formula	space group	functional	remark	net moment [μB/atom]
LuAu2In	Fm-3m	r2SCAN meta-GGA	-	0.0
KMgBr3	Pm	r2SCAN meta-GGA	-	0.0
CrNiRh	P4/mmm	r2SCAN meta-GGA	the magnetic order is undecided	0.5
Br<sub>4</sub>Cs<sub>2</sub>Sr	Pbam, orthorhombic	r2SCAN+rVV10	-	0.0
Ac<sub>2</sub>BaBi<sub>2</sub>S	P-3m1, trigonal	optB86b-vdW	-	0.0
B<sub>6</sub>Rh<sub>8</sub>Sr<sub>3</sub>	Fmmm, orthorhombic	r2SCAN meta-GGA	-	0.0
CoRh<sub>2</sub>Zn	P4/mmm, tetragonal	r2SCAN meta-GGA	-	0.9
F<sub>7</sub>Ni<sub>2</sub>	I4/mmm, tetragonal	r2SCAN meta-GGA	-	0.1
MgRbSb	P4/nmm, tetragonal	r2SCAN meta-GGA	-	0.0
B<sub>7</sub>Ir<sub>6</sub>Nb<sub>7</sub>	P-6, hexagonal	GGA-PBE	-	0.0
BaNi<sub>2</sub>O<sub>8</sub>P<sub>2</sub>	R-3, rhombohedral	r2SCAN+U	-	0.0
B<sub>2</sub>C<sub>2</sub>W	P6<sub>3</sub>/mmc, hexagonal	HSE06 hybrid DFT	-	0.0
Al<sub>2</sub>CoFe<sub>3</sub>O<sub>8</sub>	Imm2, orthorhombic	r2SCAN+U	-	0.2
GeSiV	Pnma, orthorhombic	GGA-PBE	-	0.0
Eu2GeSe4	P21	r2SCAN+rVV10	-	2.0
GaSn<sub>2</sub>V<sub>2</sub>	Cmce, orthorhombic	GGA-PBE	-	0.0